First-principles data

Q: What does r2SCAN+rVV10 give for C6H6 adsorbed on clean TiN(100) (cell footprint 1.16 nm²)?
A: The change in the cell's dipole moment on adsorption (positive if its positive end points outward) is 0.14 e Å, the change in work function on adsorption is -0.23 eV, the zero-point correction to the adsorption energy is 0.00 eV and the harmonic entropy of adsorption (250 °C, 1 bar) is -136 J/(mol K).

Q: What does r2SCAN+rVV10 give for (dimethylamino)trimethylsilane adsorbed on amorphous SiO2 with 4.1 F per nm² (1.45 nm² cell) (remark: one patch of a glass that a learned potential made; the slab has a lower form)?
A: The change in the cell's dipole moment on adsorption (positive if its positive end points outward) is 0.12 e Å, the zero-point correction to the adsorption energy is 0.04 eV and the harmonic entropy of adsorption (250 °C, 1 bar) is -188 J/(mol K).

Q: What does r2SCAN+rVV10 give for acetic acid adsorbed on clean Ru(0001) surface (cell footprint 1.01 nm²)?
A: The change in the cell's dipole moment on adsorption (positive if its positive end points outward) is 0.56 e Å, the change in work function on adsorption is -1.02 eV, the zero-point correction to the adsorption energy is -0.01 eV and the harmonic entropy of adsorption (250 °C, 1 bar) is -161 J/(mol K).

Task: estimate the r2SCAN+rVV10 result for bis(acetylacetonato)dioxomolybdenum adsorbed on amorphous Si3N4 film surface with NH2 and NH site densities of 4.3 and 4.3 nm⁻², respectively (cell footprint 2.33 nm²) (remark: one patch of a glass that a learned potential made; the slab has a lower form).
Answer: change in the cell's dipole moment on adsorption (positive if its positive end points outward) 0.54 e Å, zero-point correction to the adsorption energy 0.04 eV and harmonic entropy of adsorption (250 °C, 1 bar) -222 J/(mol K)